DFT results

1. YPd5Al (P4/mmm), Ag substituting for Pd (12-fold site), 1 in 20: r²SCAN+rVV10 mean density of states in a window of roughly ±0.4 eV centred on E_F 0.279 states/eV per atom
2. hexagonal W-Rh-Co compound W₂Rh₃Co₃ (#187), point defect Va_Rh⁰, simulation box of 24 atoms: GGA-PBEsol mean outward relaxation of the nearest neighbours around the defect -0.045 Å, displacement d_max of the most displaced host atom 0.100 Å
3. tetragonal Ba-In-Al compound Ba₂In₇Al (#115), point defect Va_In⁰ (site 3 of 5), supercell size: 30 atoms, reference: pure elements: r²SCAN ΔE_f 0.70 eV
4. monoclinic In₃Al₂Ga₂P₂As₅ (#8): MACE-MPA-0 (machine-learned potential) isotropic aggregate V_P 4.741 km/s, transverse wave speed c_T in a polycrystalline solid 2.488 km/s, θ_D from elastic constants 282.7 K
5. tetragonal Sr-Mg-Ga compound SrMg₆Ga₂ (#123): vdW-DF-cx mean density of states in a window of roughly ±0.4 eV centred on E_F 0.397 states/eV per atom
6. IrRh3 (Pm-3m): HISS mean density of states in a window of roughly ±0.4 eV centred on E_F 0.763 states/eV per atom
7. tetragonal Pb₄SSe₂Te (#123): r²SCAN orientationally averaged effective hole mass (harmonic average) 0.142 m_e
8. orthorhombic Ag-Sn compound Ag₃Sn (#44), (100) surface plane, thickness t = 7.8 Å: HSE work function φ 4.02 eV